| Formula | Space group | System | Method | Remark | Result |
|---|---|---|---|---|---|
| wurtzite AlN with 25% In on the cation sublattice, the In atoms occupying only every other basal plane | - | variable-cell relaxation to zero stress, Al36In12N48 supercell | GGA-PBEsol | the same calculation in r2SCAN+rVV10 missed its lab check | k_t^2 4.5 % |
| calcium difluoride | Fm-3m, cubic | Si_Ca, best-case growth conditions for incorporation, μ_Si = 0 eV and μ_Ca = -4 eV with the elemental standard states as zero | r²SCAN with HSE06 band edges | an unsure finite-size correction; not checked against measurements | defect formation energy ΔH_D,q (q = -3, E_F = E_V) 27.48 eV; defect formation energy ΔH_D,q (q = -4, E_F = E_V) 36.67 eV |